r2SCAN+rVV10 gives the neutral point defect Va_{Se} (next to 3 Cr and 1 Zn) in Zn2Cr3GaSe8 [R-3m] (calculated in a cell of 28 atoms) (remark: not the ground state; doubtful: the moment doesn't fit the electron count, so bands are partly filled on this k-mesh) a total spin magnetic moment of the cell of 19.78 μB and a highest spin moment of any atom of 3.389 μB. r2SCAN+rVV10 predicts that Cs3Li3Fe3AsS5 [P-1] (close pair) has a total spin magnetic moment of the cell of 22 μB and a highest spin moment of any atom of 3.394 μB. r2SCAN meta-GGA gives the point defect Ge_{Al} (site 1 of 2) in InAl2P3 [R3] (1 out of 16) a total spin magnetic moment of the cell of 1 μB and a highest spin moment of any atom of 0.148 μB. r2SCAN+rVV10 gives the point defect Ru_{Ni} in monoclinic NiWO4 (1 out of 4) (remark: not the ground state) a total spin magnetic moment of the cell of 6 μB and a highest spin moment of any atom of 1.659 μB. HISS gives a neutral Fe vacancy in Fe2PtNi [I4/mmm] (32-atom cell) (remark: doubtful) a total spin magnetic moment of the cell of 57.29 μB. DFT (PBEsol) gives the point defect Rh_{Cu} in delafossite ScCuO2 [R-3m] (1 out of 13) (remark: doubtful) a total spin magnetic moment of the cell of 1.978 μB and a highest spin moment of any atom of 0.860 μB. LDA+U gives a neutral K vacancy (20-fold site) in K3YbV2O8 [P-3m1] (28-atom cell) (remark: doubtful: the moment doesn't fit the electron count, so bands are partly filled on this k-mesh) a total spin magnetic moment of the cell of 0.668 μB and a highest spin moment of any atom of 0.824 μB. r2SCAN+D3(BJ)-ATM gives Ge substituting for In in Li2InGaS4 [I-4] (1 in 4) a total spin magnetic moment of the cell of 0.997 μB and a highest spin moment of any atom of 0.198 μB.